DFT results

The etch step HF(g) → F (on 1 Ti) + H (on 1 O) (HF splitting its H-F bond, starting over Ti and O) on clean (101) surface of anatase TiO2 (in-plane supercell area: 1.16 nm2) was studied in rev-vdW-DF2//r2SCAN+rVV10 (remark: not checked against measurements), where its energy of adsorption before the reaction step (negative if bound) equals -0.57 eV and its reaction energy from the separated reactants to the product equals -1.03 eV.

the gas-phase ion-pair dissociation e⁻ + SbHCl2 → SbHCl⁺ + Cl⁻ + e⁻ was studied in PBE0-D3(BJ)//ωB97X-D3(BJ) (remark: not checked against measurements), where its thermodynamic energy threshold E_thr at 0 K equals 8.28 eV.